Calculated properties

Ca3(BO3)2 (R-3c), electrons by r²SCAN with spin–orbit coupling -> thermoelectric power (TEP) at 900 K with doping of 1e+18 per cubic centimetre -562 μV/K, thermoelectric power (TEP) at 900 K with doping of 1e+19 per cubic centimetre -365 μV/K, thermoelectric power (TEP) at 900 K with doping of 1e+20 per cubic centimetre -180 μV/K, thermoelectric power (TEP) at 900 K with doping of 1e+21 per cubic centimetre -66 μV/K
SrGe4O9 (P321), electron carriers by r²SCAN with spin–orbit coupling -> thermoelectric power (TEP) at 900 K with doping of 1e+18 per cubic centimetre -514 μV/K, thermoelectric power (TEP) at 900 K with doping of 1e+19 per cubic centimetre -318 μV/K, thermoelectric power (TEP) at 900 K with doping of 1e+20 per cubic centimetre -141 μV/K